Calculations on Co$_2$(PO$_4$)Cl (space group #15) with r2SCAN+U yield a second-order elastic constant C$_{46}$ of 4.1 GPa.
With r2SCAN meta-GGA, we obtain for Ca$_2$Zn$_3$GaAl$_4$ (space group #115) a second-order elastic constant C$_{11}$ of 118 GPa, a second-order elastic constant C$_{12}$ of 24.2 GPa, a second-order elastic constant C$_{13}$ of 49.9 GPa, a second-order elastic constant C$_{33}$ of 111 GPa, a second-order elastic constant C$_{44}$ of 41.1 GPa and a second-order elastic constant C$_{66}$ of 41.5 GPa.